compound	symmetry	case	functional	remark	result
monoclinic zirconia	#14	Sc_Zr–C_O complex	HSE06	C_O(+6) may not be converged; the host may rearrange around Sc_Zr(+1)	binding energy of the complex (Fermi level at the host's own trapped hole's level, positive means attraction) 1.13 eV
m-hafnium oxide	-	Y_Hf–Al_Hf complex	r²SCAN	-	binding energy of the complex ((Al_Hf–Y_Hf)′′ from Al_Hf′ + Y_Hf′, positive means attraction) 0.09 eV
alpha-quartz SiO2	P3221	Ga on Si's site next to Mg on Si's site	PBE0	-	binding energy of the complex ((Ga_Si–Mg_Si)′′ from Ga_Si′ + Mg_Si′, positive means attraction) -0.18 eV
sapphire (alumina)	-	Ti_Al–C_Al complex	PBE0	C_Al–Ti_Al(-4) has rearranged away from the named sites; the host may rearrange around C_Al–Ti_Al(-4); the host may rearrange around C_Al(-3)	binding energy of the complex ((C_Al–Ti_Al)′′′′ from C_Al′′′ + Ti_Al′, positive means attraction) 1.24 eV
β-Ga2O3	C2/m	In on Ga's site next to Li on Ga's site	r²SCAN	-	binding energy of the complex ((In_Ga–Li_Ga)× from In_Ga× + Li_Ga×, positive means attraction) 0.00 eV; binding energy of the complex ((In_Ga–Li_Ga)′ from In_Ga× + Li_Ga′, positive means attraction) 0.08 eV; binding energy of the complex ((In_Ga–Li_Ga)′′ from In_Ga× + Li_Ga′′, positive means attraction) 0.00 eV
monoclinic HfZrO₄ (HZO)	#7	Ga_Hf–Ga_Hf complex, ordered alloy structure	PBE0	the host may rearrange around Ga_Hf–Ga_Hf(0)	binding energy of the complex ((Ga_Hf–Ga_Hf)× from Ga_Hf× + Ga_Hf×, positive means attraction) 1.63 eV
4H-silicon carbide	-	Fᵢ–Be_Si complex	r²SCAN	Be_Si–F_i can rearrange into a lower defect	binding energy of the complex ((Be_Si–Fᵢ)× from Be_Si′ + Fᵢ•, positive means attraction) 2.73 eV; binding energy of the complex ((Be_Si–Fᵢ)′ from Be_Si′′ + Fᵢ•, positive means attraction) 2.84 eV; binding energy of the complex ((Be_Si–Fᵢ)′′′ from Be_Si′′ + Fᵢ′, positive means attraction) -0.88 eV
wurtzite gallium nitride	-	S_N–Mn_Ga complex	HSE06	-	binding energy of the complex ((Mn_Ga–S_N)•• from Mn_Ga• + S_N•, positive means attraction) -0.25 eV; binding energy of the complex ((Mn_Ga–S_N)• from Mn_Ga× + S_N•, positive means attraction) 0.31 eV; binding energy of the complex ((Mn_Ga–S_N)× from Mn_Ga′ + S_N•, positive means attraction) 0.71 eV